Simulation summary

[DFT (PBEsol)] NbW7C8 (Fm-3m) (remark: doubtful: the cell and its end members may not have kept one structure): energy of mixing from NbC and WC in the Fm-3m structure = -11.21 meV/atom